Computed values

Within SevenNet-l3i5 (machine-learned potential), Cu4 Pd1 [C2/m, No. 12] is found to have a lowest optical phonon at the zone centre (negative if imaginary) of 108.3 cm⁻¹.
Within GAM, NaTl2TaSe4 [I-42m] is found to have a lowest optical phonon at the zone centre (negative if imaginary) of 18.31 cm⁻¹.
Cl6 Cs2 Rh1 Tl1 [Fm3̄m, No. 225] was studied in DFT-LDA, where its lowest optical phonon at the zone centre (negative if imaginary) equals 40.45 cm⁻¹.
Within PET-MAD-S 1.6 (machine-learned potential), Sc2Pd6B [Fm-3m] is found to have a lowest optical phonon at the zone centre (negative if imaginary) of 78.25 cm⁻¹.
Ge1 Si11 [P31m, No. 157] was studied in PET-OMAD-S (machine-learned potential), where its lowest optical phonon at the zone centre (negative if imaginary) equals 78.24 cm⁻¹.
Co1 Pt1 [Amm2, No. 38] was studied in EAM (force field), where its lowest optical phonon at the zone centre (negative if imaginary) equals 93.55 cm⁻¹.
Ag3 Au1 Sr4 [Pmm2, No. 25] was studied in SevenNet-0 (machine-learned potential), where its lowest optical phonon at the zone centre (negative if imaginary) equals 29.00 cm⁻¹.
Within SevenNet-0 (machine-learned potential), lanthanum scandium oxide [P2/c, No. 13] is found to have a lowest optical phonon at the zone centre (negative if imaginary) of -63.62 cm⁻¹.
GeSi5 [P-3m1] was studied in CHGNet 0.3.0 (machine-learned potential), where its lowest optical phonon at the zone centre (negative if imaginary) equals 41.47 cm⁻¹.
Ba1 Br1 Ca1 Sb1 [R3̄m, No. 166] was studied in GGA-PBEsol, where its lowest optical phonon at the zone centre (negative if imaginary) equals 42.62 cm⁻¹, its mean electronic relative permittivity equals 5.895, its long-wavelength refractive index (mean over directions) equals 2.428 and its birefringence (extraordinary less ordinary index) equals -0.135.
C1 Cl1 La1 N2 [P2₁/m, No. 11] was studied in GGA-PBEsol, where its lowest optical phonon at the zone centre (negative if imaginary) equals 75.90 cm⁻¹, its mean electronic relative permittivity equals 4.896 and its long-wavelength refractive index (mean over directions) equals 2.213.
Ag1 Pt1 Ru6 [P2/m, No. 10] was studied in MACE-MPA-0 (machine-learned potential), where its lowest optical phonon at the zone centre (negative if imaginary) equals 62.18 cm⁻¹.
Within SevenNet-l3i5 (machine-learned potential), La4 Sb1 Sc1 Se2 [P2/m, No. 10] (remark: doubtful: it relaxed to a cell whose proportions differ from the given one's by over 8%) is found to have a lowest optical phonon at the zone centre (negative if imaginary) of -76.67 cm⁻¹.
Within PET-OMat-S (machine-learned potential), N2 Sc8 Si3 Sn1 [Amm2, No. 38] is found to have a lowest optical phonon at the zone centre (negative if imaginary) of 96.42 cm⁻¹.
Within PET-OMat-S (machine-learned potential), Nb5 Si4 W1 [P4/mmm, No. 123] is found to have a lowest optical phonon at the zone centre (negative if imaginary) of 27.82 cm⁻¹.
CaCo2Sn7 [I4/mmm] was studied in GGA-PBEsol, where its lowest optical phonon at the zone centre (negative if imaginary) equals 44.57 cm⁻¹.
Cr1 Ga1 Pt1 [P3m1, No. 156] was studied in GGA-PBEsol (remark: doubtful), where its lowest optical phonon at the zone centre (negative if imaginary) equals 81.35 cm⁻¹.
Within SevenNet-0 (machine-learned potential), Ga2 In3 P3 Sb2 [Imm2, No. 44] is found to have a lowest optical phonon at the zone centre (negative if imaginary) of 30.80 cm⁻¹.
Within PET-OMat-S (machine-learned potential), Ag1 Li1 Ni2 Sc4 [R3̄m, No. 166] is found to have a lowest optical phonon at the zone centre (negative if imaginary) of 71.82 cm⁻¹.
Ge1 Mn1 S4 [C2/m, No. 12] was studied in rVV10, where its lowest optical phonon at the zone centre (negative if imaginary) equals 104.1 cm⁻¹.
Ga1 In2 N3 [Immm, No. 71] was studied in PET-MAD-S 1.6 (machine-learned potential), where its lowest optical phonon at the zone centre (negative if imaginary) equals -162.2 cm⁻¹.
PbSn2Te3 [P-3m1] was studied in r²SCAN, where its lowest optical phonon at the zone centre (negative if imaginary) equals -33.53 cm⁻¹.
Within SevenNet-l3i5 (machine-learned potential), Ag2 Cu5 [R3̄m, No. 166] is found to have a lowest optical phonon at the zone centre (negative if imaginary) of 35.40 cm⁻¹.
Ba2 Co1 N1 Pt1 [P4/mmm, No. 123] was studied in PET-OMat-S (machine-learned potential) (remark: not the ground state), where its lowest optical phonon at the zone centre (negative if imaginary) equals 47.19 cm⁻¹.
Within HSE, Al1 Cu1 Ni2 [P4/mmm, No. 123] is found to have a lowest optical phonon at the zone centre (negative if imaginary) of 168.3 cm⁻¹.
Ag4 Mo1 [I4/m, No. 87] was studied in EAM (force field), where its lowest optical phonon at the zone centre (negative if imaginary) equals 103.0 cm⁻¹.
Co2 Fe5 Pd1 [R3m, No. 160] was studied in MACE-MPA-0 (machine-learned potential), where its lowest optical phonon at the zone centre (negative if imaginary) equals 113.6 cm⁻¹.
Within MACE-MPA-0 (machine-learned potential), Cu1 O3 Pt1 [Cmmm, No. 65] is found to have a lowest optical phonon at the zone centre (negative if imaginary) of 84.00 cm⁻¹.
Al4 Pb1 Pt1 [P4/mmm, No. 123] was studied in PET-OMat-S (machine-learned potential) (remark: doubtful: it relaxed to a cell whose proportions differ from the given one's by over 8%), where its lowest optical phonon at the zone centre (negative if imaginary) equals 45.86 cm⁻¹.
Within SevenNet-l3i5 (machine-learned potential), Co1 Pt2 Rh21 [Immm, No. 71] is found to have a lowest optical phonon at the zone centre (negative if imaginary) of 72.59 cm⁻¹.
Ba3 Bi2 Se7 [I4/mmm, No. 139] was studied in MACE-MPA-0 (machine-learned potential), where its lowest optical phonon at the zone centre (negative if imaginary) equals -46.69 cm⁻¹.
Within PET-OMat-S (machine-learned potential), Co2 Mn1 Pd9 [P4/mmm, No. 123] is found to have a lowest optical phonon at the zone centre (negative if imaginary) of 73.30 cm⁻¹.